First-principles data

Formula & Space group & Case & Functional & Result \\
\hline
rhombohedral Al$_{2}$Zn$_{3}$SeS$_{5}$ & R3 & mobile electrons & HSE06 + spin-orbit coupling & Seebeck coefficient at 900 K and a carrier concentration of 1e+18 cm⁻³ -468 μV K⁻¹; Seebeck coefficient at 900 K and a carrier concentration of 1e+19 cm⁻³ -277 μV K⁻¹; Seebeck coefficient at 900 K and a carrier concentration of 1e+20 cm⁻³ -146 μV K⁻¹ \\
NaGe3P3 & Pmc21 & electrons & r²SCAN + spin-orbit coupling & Seebeck coefficient at 900 K and a carrier concentration of 1e+18 cm⁻³ -576 μV K⁻¹; Seebeck coefficient at 900 K and a carrier concentration of 1e+19 cm⁻³ -383 μV K⁻¹; Seebeck coefficient at 900 K and a carrier concentration of 1e+20 cm⁻³ -223 μV K⁻¹; Seebeck coefficient at 900 K and a carrier concentration of 1e+21 cm⁻³ -140 μV K⁻¹ \\
monoclinic sodium tellurite & P2$_{1}$/c & holes & r²SCAN + spin-orbit coupling & Seebeck coefficient at 900 K and a carrier concentration of 1e+18 cm⁻³ 703 μV K⁻¹; Seebeck coefficient at 900 K and a carrier concentration of 1e+19 cm⁻³ 505 μV K⁻¹; Seebeck coefficient at 900 K and a carrier concentration of 1e+20 cm⁻³ 308 μV K⁻¹; Seebeck coefficient at 900 K and a carrier concentration of 1e+21 cm⁻³ 129 μV K⁻¹ \\
rhombohedral HgCaO$_{2}$ & R$\bar{3}$m & holes & r²SCAN + spin-orbit coupling & Seebeck coefficient at 900 K and a carrier concentration of 1e+18 cm⁻³ 766 μV K⁻¹; Seebeck coefficient at 900 K and a carrier concentration of 1e+19 cm⁻³ 568 μV K⁻¹; Seebeck coefficient at 900 K and a carrier concentration of 1e+20 cm⁻³ 373 μV K⁻¹; Seebeck coefficient at 900 K and a carrier concentration of 1e+21 cm⁻³ 197 μV K⁻¹ \\
monoclinic Ba$_{2}$Sb$_{2}$O$_{2}$Se$_{3}$ & C2/m & holes & HSE06 + spin-orbit coupling & Seebeck coefficient at 900 K and a carrier concentration of 1e+18 cm⁻³ 651 μV K⁻¹; Seebeck coefficient at 900 K and a carrier concentration of 1e+19 cm⁻³ 454 μV K⁻¹; Seebeck coefficient at 900 K and a carrier concentration of 1e+20 cm⁻³ 262 μV K⁻¹; Seebeck coefficient at 900 K and a carrier concentration of 1e+21 cm⁻³ 97 μV K⁻¹ \\
orthorhombic ZnMgSe$_{2}$ & Pmn2$_{1}$ & mobile electrons & HSE06 + spin-orbit coupling & Seebeck coefficient at 900 K and a carrier concentration of 1e+18 cm⁻³ -415 μV K⁻¹; Seebeck coefficient at 900 K and a carrier concentration of 1e+19 cm⁻³ -224 μV K⁻¹; Seebeck coefficient at 900 K and a carrier concentration of 1e+20 cm⁻³ -79 μV K⁻¹ \\
orthorhombic lanthanum iodide & Cmcm & mobile electrons & r²SCAN + spin-orbit coupling & Seebeck coefficient at 900 K and a carrier concentration of 1e+18 cm⁻³ -692 μV K⁻¹; Seebeck coefficient at 900 K and a carrier concentration of 1e+19 cm⁻³ -494 μV K⁻¹; Seebeck coefficient at 900 K and a carrier concentration of 1e+20 cm⁻³ -298 μV K⁻¹; Seebeck coefficient at 900 K and a carrier concentration of 1e+21 cm⁻³ -116 μV K⁻¹ \\
tetragonal Al$_{2}$AsP & I$\bar{4}$2d & mobile electrons & r²SCAN + spin-orbit coupling & Seebeck coefficient at 900 K and a carrier concentration of 1e+18 cm⁻³ -605 μV K⁻¹; Seebeck coefficient at 900 K and a carrier concentration of 1e+19 cm⁻³ -408 μV K⁻¹; Seebeck coefficient at 900 K and a carrier concentration of 1e+20 cm⁻³ -218 μV K⁻¹; Seebeck coefficient at 900 K and a carrier concentration of 1e+21 cm⁻³ -76 μV K⁻¹ \\
orthorhombic Cs$_{2}$SiAs$_{2}$ & Ibam & holes & HSE06 + spin-orbit coupling & Seebeck coefficient at 900 K and a carrier concentration of 1e+18 cm⁻³ 640 μV K⁻¹; Seebeck coefficient at 900 K and a carrier concentration of 1e+19 cm⁻³ 443 μV K⁻¹; Seebeck coefficient at 900 K and a carrier concentration of 1e+20 cm⁻³ 251 μV K⁻¹; Seebeck coefficient at 900 K and a carrier concentration of 1e+21 cm⁻³ 86 μV K⁻¹ \\
BiSnBS4 & P21 & holes & r²SCAN + spin-orbit coupling & Seebeck coefficient at 900 K and a carrier concentration of 1e+18 cm⁻³ 682 μV K⁻¹; Seebeck coefficient at 900 K and a carrier concentration of 1e+19 cm⁻³ 485 μV K⁻¹; Seebeck coefficient at 900 K and a carrier concentration of 1e+20 cm⁻³ 288 μV K⁻¹; Seebeck coefficient at 900 K and a carrier concentration of 1e+21 cm⁻³ 102 μV K⁻¹ \\
triclinic YPSe$_{3}$S & P$\bar{1}$ & holes & r²SCAN + spin-orbit coupling & Seebeck coefficient at 900 K and a carrier concentration of 1e+18 cm⁻³ 758 μV K⁻¹; Seebeck coefficient at 900 K and a carrier concentration of 1e+19 cm⁻³ 560 μV K⁻¹; Seebeck coefficient at 900 K and a carrier concentration of 1e+20 cm⁻³ 363 μV K⁻¹; Seebeck coefficient at 900 K and a carrier concentration of 1e+21 cm⁻³ 176 μV K⁻¹ \\
monoclinic praseodymium pentaphosphide & P2$_{1}$/m & holes & hybrid DFT (HSE06) & Seebeck coefficient at 900 K and a carrier concentration of 1e+18 cm⁻³ -42 μV K⁻¹; Seebeck coefficient at 900 K and a carrier concentration of 1e+19 cm⁻³ 330 μV K⁻¹; Seebeck coefficient at 900 K and a carrier concentration of 1e+20 cm⁻³ 263 μV K⁻¹; Seebeck coefficient at 900 K and a carrier concentration of 1e+21 cm⁻³ 109 μV K⁻¹ \\